formula	space group	system	observed	functional	result
B3 AlAs	-	-	band gap 2.16 eV (cubic, indirect)	WC	computed Eg 1.34 eV
TiNbO₄	#29	-1.2% biaxial strain in the (100) plane	-	DFT-PBE	magnetic moment per atom 0.12 μB/atom